Calculated properties

compound & system & theory & remark & position of the +2/+1 charge transition level relative to the valence-band maximum of 4H-SiC [eV] \\
\hline
P on Si's site with added H near the interface of nitrided SiO2 on the polar faces of 4H-SiC & 3.3 Å into the 4H-SiC from interface 1, the Si face, (0001), of 4H-SiC against nitrided SiO2 & r2SCAN & one site in one model; the passivant doesn't stay bonded at the defect; its depth differs with its charge; the same calculation in HSE06 missed its lab check & 0.33 \\